DFT results

AlCoZr<sub>6</sub>Sb (No. 190) / DFT-PBEsol / cell volume per atom: 20.1 Å³ per atom
Bi1 Ga1 Ir2 (P6̄m2) / PET-OMAD-S (machine-learned potential) (remark: without LO-TO splitting) / ω<sub>max</sub>(Γ): 175 1/cm
AgTaO<sub>3</sub> (silver tantalate) (No. 221) / DFT (LDA) / calculated energy band gap: 1.49 eV
PtPdNi2Si4 (Pm), +2.4% biaxial strain in the (010) plane, other dimensions held / DFT-PBEsol / mean distance to the closest neighbouring atom: 2.350 angstrom / minimum first-shell distance around Si: 2.325 angstrom / longest Si–neighbour distance in the first coordination sphere: 2.796 angstrom
BaSrTi<sub>2</sub>O<sub>6</sub> (BST50) (No. 44) / SevenNet-0 (machine-learned potential) / formation energy: -3.15 eV atom⁻¹
MoTa<sub>3</sub>Hf<sub>2</sub>C<sub>6</sub> (No. 8) / MACE-MPA-0 (machine-learned potential) / lowest zone-center optical phonon frequency (negative if imaginary): 66.94 1/cm
BiHgO<sub>2</sub> (No. 194), pressurized to 1.5 GPa / DFT-PBE / change in cell volume: -2.173 %
YCrGe3 (P63/mmc), spins alternating (0001) planes / DFT (r2SCAN) / density of states within about 0.2 eV of the Fermi energy: 0.509 states/eV per atom / max. atomic spin moment m<sub>s</sub>: 2.429 μB